Calculations on the first transition structure for scission of the Si-Ge bond of SiH2(OH)-Ge(GeH3)3, a molecular model of SiGe, by the F⁻ ion in water (3 further explicit waters, etchant at 1 mol/L, associative path; at this point: Si-F forms) with ωB97M-V/SMD//B3LYP-D4 yield a WBI(Si–Ge_leaving) of 0.86, an IAO charge on the central Si atom of 1.00 e, an IAO atomic charge on the departing Ge atom of -0.20 e and a Wiberg bond index (WBI) for the incipient Si–F bond of 0.17.
With ωB97M-V/SMD//B3LYP-D4, we obtain for the second transition state in the aqueous oxidation of the Si-Ge bond of Si(GeH3)(OH)2-GeH3 (a cluster model of SiGe) by H2O2 with HF (3 further explicit waters, etchant at 1 mol/L, its parts already together, multistep oxidation; at this point: Ge-O forms, Si-Ge breaks, O-O breaks and H transfer) a WBI(Si–Ge_leaving) of 0.64, an IAO charge on the central Si atom of 1.26 e and an IAO atomic charge on the departing Ge atom of 0.14 e.
Calculations on the second transition state of Si-Ge bond rupture in the wet etching of SiGe by aqueous HF2⁻ (cluster model SiH2(OH)-GeH3) (3 further explicit waters, etchant at 1 mol/L, associative path; at this point: Si-Ge breaks) with ωB97M-V/SMD//B3LYP-D4 yield a WBI(Si–Ge_leaving) of 0.28, an IAO charge on the central Si atom of 1.34 e and an IAO atomic charge on the departing Ge atom of -0.30 e.
Calculations on the third transition state for cleavage of the Si–Ge bond in the SiGe cluster model SiF3-GeH3 by HF2⁻ in aqueous solution (3 further explicit waters, etchant at 1 mol/L, associative path; at this point: Si-Ge breaks) with ωB97M-V/SMD//B3LYP-D4 yield a WBI(Si–Ge_leaving) of 0.14, an IAO charge on the central Si atom of 2.04 e and an IAO atomic charge on the departing Ge atom of -0.36 e.